Simulation summary

orthorhombic Ag$_{2}$BaGeSe$_{4}$ (I222, no. 23)
functional: r2SCAN+D3(BJ)-ATM
bulk modulus B: 40 GPa